DFT results

PBEsol gives neutral interstitial hydrogen in cubic LiCa<sub>4</sub>B<sub>3</sub>N<sub>6</sub> (#229) (28-atom cell, from the pure elements) a defect formation energy of 1.63 eV.
r²SCAN predicts that bismuth on the cadmium site (site 2 of 3) in rhombohedral cadmium oxide (#160) (1 in 21) has a lattice constant a of 3.635 Å, a lattice constant c of 25.96 Å, a mean distance from the doped site to its 4 nearest neighbours of 2.230 Å and a change in volume per atom of 1.262 %.
PBEsol+DMFT predicts that the hexagonal IrCo<sub>2</sub>(11-20) surface (#187) (3.9 Å film) (remark: not the ground state) has a calculated band gap of 0.00 eV.
r²SCAN gives Rh2PtAl4 (C2/m) a density of states within about 0.4 eV of the Fermi level of 0.268 states/eV per atom.
rVV10 gives bromine on the selenium site (site 1 of 3) in orthorhombic TaW<sub>3</sub>S<sub>2</sub>Se<sub>6</sub> (#25) (1 in 12) a density of states within about 0.4 eV of the Fermi level of 0.276 states/eV per atom.
HSE06 gives the trigonal Cu<sub>2</sub>FeAlO<sub>4</sub>(10-10) surface (#164) (12.2 Å film) (remark: doubtful: this k-mesh is coarse for a metal) an electron affinity of 4.32 eV.
HSE06 predicts that strontium on the potassium site (site 2 of 2) in monoclinic K<sub>2</sub>LaYO<sub>4</sub> (#10) (1 in 8) (remark: doubtful: it includes the strain energy of another functional's geometry) has a substitution energy of 0.41 eV.
r2SCAN+SOC predicts that neutral platinum on the barium site in monoclinic Ba<sub>2</sub>CaPt<sub>7</sub>B<sub>2</sub> (#12) (36-atom cell, from the pure elements) (remark: doubtful: it includes the strain energy of another functional's geometry) has a defect formation energy of 3.04 eV.
HSE06 predicts that tetragonal Sr<sub>4</sub>GeS<sub>5</sub> (#79) has a calculated widest gap near the Fermi level of 3.201 eV and a calculated gap between filled and empty levels of 3.201 eV.
r²SCAN gives monoclinic Sn<sub>2</sub>GeSi (#11) (remark: doubtful: the gap is so narrow that the bands may be inverted) a hole mass (harmonic mean over directions) of 0.052 m_e.
LDA gives tetragonal InGa<sub>2</sub>Al<sub>5</sub>N<sub>8</sub> (#115) a calculated widest gap near the Fermi level of 2.582 eV and a calculated gap between filled and empty levels of 2.582 eV.
r²SCAN predicts that tellurium on the sulfur site (site 1 of 3) in hexagonal Y<sub>3</sub>CuSiS<sub>7</sub> (#173) (1 in 28) has a lattice constant a of 9.917 Å, a lattice constant c of 5.781 Å, a mean distance from the doped site to its nearest neighbour of 2.409 Å and a change in volume per atom of 1.969 %.